AgHfGe₂ (space group P4/nmm) by PET-MAD-S 1.6 (machine-learned potential) → isotropic shear modulus μ (Hill approximation) 55.90 GPa, Hill Young's modulus E_H 144.6 GPa, elastic constant C11 195.7 GPa, elastic constant C12 119.5 GPa, elastic constant C13 71.18 GPa, elastic constant C33 158.1 GPa
Pb₂CdZnCu₄Te₈ (space group Amm2) by PET-OMat-S (machine-learned potential) → isotropic shear modulus μ (Hill approximation) 13.52 GPa, Hill Young's modulus E_H 36.65 GPa, ω_max(Γ) of the simulation cell 175.7 cm^-1, excess enthalpy over a mechanical mixture of I4̄2m Cu₂CdPbTe₄ and I4̄2m Cu₂ZnPbTe₄ 1.581 meV/atom, Poisson's ratio (Hill) 0.355, longitudinal wave speed c_L in a polycrystal 3.107 km/s
Ca₂RaAs₂ (space group P3̄m1) by PET-MAD-S 1.6 (machine-learned potential) → isotropic shear modulus μ (Hill approximation) 21.56 GPa, Hill Young's modulus E_H 54.67 GPa, elastic constant C11 68.98 GPa, elastic constant C12 29.16 GPa, elastic constant C13 24.95 GPa, elastic constant C33 58.58 GPa
PtPd₅Nb₄ (space group Amm2) by SevenNet-0 (machine-learned potential) → isotropic shear modulus μ (Hill approximation) 30.10 GPa, Hill Young's modulus E_H 85.64 GPa, ω_max(Γ) of the simulation cell 163.6 cm^-1, Poisson's ratio (Hill) 0.423, longitudinal wave speed c_L in a polycrystal 4.504 km/s, polycrystalline shear wave velocity 1.649 km/s
Ga₃Co₂Ti (space group Cmcm) by MACE-MPA-0 (machine-learned potential) → isotropic shear modulus μ (Hill approximation) 23.43 GPa, Hill Young's modulus E_H 65.61 GPa, ω_max(Γ) of the simulation cell 249.3 cm^-1, Poisson's ratio (Hill) 0.400, longitudinal wave speed c_L in a polycrystal 4.347 km/s, polycrystalline shear wave velocity 1.776 km/s
Pd₂LaBaSb₂ (space group P3̄m1) by MACE-MPA-0 (machine-learned potential) → isotropic shear modulus μ (Hill approximation) 24.79 GPa, Hill Young's modulus E_H 65.17 GPa, elastic constant C11 114.5 GPa, elastic constant C12 64.32 GPa, elastic constant C13 38.57 GPa, elastic constant C33 59.95 GPa
SnCdRb₂Te₄ (space group I4̄2m) by PET-OMAD-S (machine-learned potential) → isotropic shear modulus μ (Hill approximation) 9.87 GPa, Hill Young's modulus E_H 24.43 GPa, elastic constant C11 28.16 GPa, elastic constant C12 7.94 GPa, elastic constant C13 7.09 GPa, elastic constant C33 40.83 GPa
WLaB₄ (space group Cmmm) by PET-OMat-S (machine-learned potential) → isotropic shear modulus μ (Hill approximation) 169.1 GPa, Hill Young's modulus E_H 394.1 GPa, ω_max(Γ) of the simulation cell 839.9 cm^-1, Poisson's ratio (Hill) 0.165, longitudinal wave speed c_L in a polycrystal 6.943 km/s, polycrystalline shear wave velocity 4.396 km/s
NaBGeO₄ (space group I4̄) by GGA-PBEsol → isotropic shear modulus μ (Hill approximation) 47.41 GPa, Hill Young's modulus E_H 121.2 GPa, elastic constant C11 173.3 GPa, elastic constant C12 45.81 GPa, elastic constant C13 64.42 GPa
GaHgTlF₆ (space group P312) by SevenNet-l3i5 (machine-learned potential) → isotropic shear modulus μ (Hill approximation) 8.59 GPa, Hill Young's modulus E_H 23.41 GPa, elastic constant C11 60.99 GPa, elastic constant C12 44.68 GPa, elastic constant C13 17.48 GPa, elastic constant C33 24.19 GPa
CuAu I by EAM (force field) → isotropic shear modulus μ (Hill approximation) 33.52 GPa, Hill Young's modulus E_H 92.21 GPa, elastic constant C11 193.2 GPa, elastic constant C12 93.80 GPa, elastic constant C13 116.1 GPa, elastic constant C33 118.5 GPa; vs observed: CuAu (fcc, Fm-3m): Young's modulus = 102.97 GPa (polycrystal)
AlInSe₂ (space group C2/c) by GGA-PBEsol → isotropic shear modulus μ (Hill approximation) 13.33 GPa, Hill Young's modulus E_H 33.16 GPa, Poisson's ratio (Hill) 0.243, longitudinal wave speed c_L in a polycrystal 2.812 km/s, polycrystalline shear wave velocity 1.637 km/s, elastic-constant Debye temperature T_D 184.9 K